First-principles data

α-iron tetraphosphide, mobile holes (h⁺) | r²SCAN + SOC (remark: The undoped crystal's own electrons and holes change the coefficient by 10 μV/K or more up to 10¹⁸ per cm³ at 900 K, and the second set's often at heavier doping and lower temperature too. Those values hang on the gap, and on giving electrons and holes the same relaxation time. r2SCAN usually makes a gap too narrow) | thermoelectric power (TEP) at 900 K with doping of 1e+18 per cubic centimetre: 583 μV/K | thermoelectric power (TEP) at 900 K with doping of 1e+19 per cubic centimetre: 560 μV/K | thermoelectric power (TEP) at 900 K with doping of 1e+20 per cubic centimetre: 366 μV/K | thermoelectric power (TEP) at 900 K with doping of 1e+21 per cubic centimetre: 176 μV/K
rhombohedral Sr$_{4}$PdO$_{6}$ in R-3c, palladium 3d core state, reference: palladium, in space group 225 | DFT-r2SCAN | E$_{B}$ measured from E$_{VBM}$: 338.18 eV | binding energy shift ΔE$_{B}$: 3.10 eV | initial-state core-level shift: 1.57 eV | screening contribution to the core-level shift: 1.54 eV
trigonal SbTe in P-3m1 | r²SCAN+rVV10 (remark: without LO-TO splitting) | highest phonon wavenumber at q = 0 (without LO–TO splitting): 179 1/cm
In(TeO3)Cl in P21/c, electrons | HSE06 + SOC | thermoelectric power (TEP) at 900 K with doping of 1e+18 per cubic centimetre: -718 μV/K | thermoelectric power (TEP) at 900 K with doping of 1e+19 per cubic centimetre: -520 μV/K | thermoelectric power (TEP) at 900 K with doping of 1e+20 per cubic centimetre: -326 μV/K | thermoelectric power (TEP) at 900 K with doping of 1e+21 per cubic centimetre: -151 μV/K
Ag5AsSe4 in P1, holes | r²SCAN + SOC (remark: The undoped crystal's own electrons and holes change the coefficient by 10 μV/K or more up to 10¹⁸ per cm³ at 900 K, and the second set's often at heavier doping and lower temperature too. Those values hang on the gap, and on giving electrons and holes the same relaxation time. r2SCAN usually makes a gap too narrow. HSE06 gives these bands a gap of 1.52 eV) | thermoelectric power (TEP) at 600 K with doping of 1e+18 per cubic centimetre: 628 μV/K | thermoelectric power (TEP) at 600 K with doping of 1e+19 per cubic centimetre: 430 μV/K | thermoelectric power (TEP) at 600 K with doping of 1e+20 per cubic centimetre: 237 μV/K | thermoelectric power (TEP) at 600 K with doping of 1e+21 per cubic centimetre: 74 μV/K
rhombohedral Ca$_{4}$PdO$_{6}$ in R-3c, at a temperature of 600 K | DFT-r2SCAN | third- to second-order force ratio F$_{3}$/F$_{2}$ in percent at classical thermal displacements: 22 | percentage of the inverse lifetime of heat-carrying phonons due to four-phonon collisions: 16 | percentage contribution of tunneling to thermal conductivity: 31
cubic lithium cesium molybdate (CsLiMoO$_{4}$) in F-43m, mobile holes (h⁺) | r²SCAN + SOC | thermoelectric power (TEP) at room temperature with doping of 1e+18 per cubic centimetre: 814 μV/K | thermoelectric power (TEP) at room temperature with doping of 1e+19 per cubic centimetre: 616 μV/K | thermoelectric power (TEP) at room temperature with doping of 1e+20 per cubic centimetre: 418 μV/K | thermoelectric power (TEP) at room temperature with doping of 1e+21 per cubic centimetre: 219 μV/K
monoclinic stannic sulfite (Sn(SO$_{3}$)$_{2}$) in P2$_{1}$/c | DFT-r2SCAN | frequency ω of the strongest infrared-active mode: 847 1/cm | highest infrared intensity among the vibrational modes: 1873 km/mol | total integrated IR intensity: 6963 km/mol | highest polar longitudinal optical phonon frequency: 1048 1/cm